DFT results

r2SCAN meta-GGA gives the S–vacancy complex (S_O–Vac_Ga) in β-Ga2O3 (No. 12) (charge -3, on the Ga site with 4 O at 1.84 to 1.87 Å, the Ga site with 4 O at 1.84 to 1.87 Å, the Ga site with 4 O at 1.84 to 1.87 Å and the O site with 3 Ga at 1.84 to 1.94 Å, atom: Ga with 5 O at 1.95 to 2.12 Å and 1 S at 2.23 Å, 2.2 Å from the defect) a Bader charge of Ga (ground state) of 1.84 e and a change in the Bader charge of Ga (from the perfect crystal) of -0.16 e.